Simulation summary

Ru4Cu3NiP4 (space group P-43m, No. 215) was studied in DFT (LDA) (remark: doubtful: it includes the strain energy of another functional's geometry), where its formation enthalpy equals -0.36 eV per atom.
TiNb2RuN4 (space group Pmm2) was studied in DFT (PBEsol), where its formation enthalpy equals -0.95 eV per atom.
Cs2ZrBr5I (space group I4mm, No. 107) was studied in DFT (PBEsol), where its formation enthalpy equals -1.77 eV per atom.
Within DFT (PBEsol), Nb4VC2N3 (space group P-6m2, No. 187) is found to have a formation enthalpy of -0.88 eV per atom.
Within LAK, BaLa2Fe (space group R3m) (remark: doubtful: it includes the strain energy of another functional's geometry) is found to have a formation enthalpy of 0.56 eV per atom.
Within rSCAN, MgZn2O3 (space group P3m1, No. 156) is found to have a formation enthalpy of -2.04 eV per atom.
CoCu5 (space group P4/mmm, No. 123) was studied in DFT (r2SCAN), where its formation enthalpy equals 0.06 eV per atom.
CaAg5 (space group F-43m, No. 216) was studied in PET-OMat-S (machine-learned potential), where its formation enthalpy equals -0.17 eV per atom.
Within DFT (r2SCAN), Li2RaSiSe4 (space group I-42m, No. 121) is found to have a formation enthalpy of -1.39 eV per atom.
ScV2Ga4 (space group I4/mmm, No. 139) was studied in DFT (PBEsol), where its formation enthalpy equals -0.47 eV per atom.
MoBiAs (space group Cmc21, No. 36) was studied in DFT (LDA), where its formation enthalpy equals 0.16 eV per atom.
Ti2Au4Ni2B (space group I4/mmm, No. 139) was studied in SevenNet-l3i5 (machine-learned potential), where its formation enthalpy equals -0.04 eV per atom.